Computed values

PBEsol run on GaSb3SeTe5 [Imm2, #44] (remark: doubtful) finished: density of states N(E) averaged over approximately EF ± 0.2 eV = 0.469 states/eV per atom
WC run on hcp Ni (remark: without LO-TO splitting) finished: maximum zone-center phonon frequency (no LO-TO splitting) = 310 cm⁻¹
PET-OMAD-S (machine-learned potential) run on In2Al2AsSb3 [Pmm2], +1.6% biaxial strain in the (100) plane finished: volume = 30.7 Å3/atom
PBE run on InFe2GaO6 [P-3m1, #164], -0.75% biaxial strain parallel to (10-10) finished: volume = 11.0 Å3/atom
AM05 run on BaSr2Nb3O9 [P-3m1, #164] finished: bulk modulus = 187 GPa
CHGNet 0.3.0 (machine-learned potential) run on LaIn3 [Pm-3m, #221] finished: isotropic shear modulus μ (Hill approximation) = 3.28 GPa, Hill-averaged Young's modulus = 9.61 GPa, C11 = 48.43 GPa, C12 = 43.65 GPa, C44 = 4.05 GPa, ν_VRH = 0.465
PET-OMat-S (machine-learned potential) run on Ti3PtSi4 [Pm, #6], under uniaxial strain of +0.5% in the [010] direction finished: volume = 15.0 Å3/atom
r²SCAN run on ScIn2YN4 [P3m1, #156], +3% equibiaxial strain in (11-20), other strain components zero (remark: doubtful) finished: ΔE vs. the undeformed cell = 22.37 meV per atom
MACE-MPA-0 (machine-learned potential) run on ScBiFe2O6 [R3, #146] (remark: not the ground state) finished: volume = 12.3 Å3/atom
PBEsol run on Mg2CdZnS4 [I-42m, #121] finished: calculated lowest direct bandgap = 2.135 eV
LDA run on HFeO2 [Pmn2_1, #31], under +4.5% shear between [100] and [001] finished: density of states N(E) averaged over approximately EF ± 0.2 eV = 0.514 states/eV per atom, near-EF spin polarization = -99.32 %, largest atomic spin magnetic moment = 0.909 μ_B, ΔE vs. the undeformed cell = 5.387 meV per atom, shear stress τ = 5.656 GPa [experiment: unstrained HFeO2 (α (goethite), Pnma): ordered moment = 4 μB (for Fe)]
PBE run on WSb [P-6m2], at 10 GPa finished: volume = 18.2 Å3/atom
PBE+D3(BJ) run on CdCuO2 [P2_1/m, #11], with the lattice vectors of CdSnO2 finished: density of states N(E) averaged over approximately EF ± 0.2 eV = 0.294 states/eV per atom
PBEsol run on YScInN3 [Cmcm, #63] finished: hole conductivity effective mass (directional harmonic mean) = 0.381 m_0, E − E(I4mm ordering) = -4.929 meV per atom
PBEsol0 run on rock-salt AlN finished: calculated energy gap = 6.58 eV [experiment: AlN (2H, P63mc): band gap = 6.2 eV (300 K)]
MACE-MPA-0 (machine-learned potential) run on HfWC2 [R-3m, #166] (remark: without LO-TO splitting) finished: maximum zone-center phonon frequency (no LO-TO splitting) = 651 cm⁻¹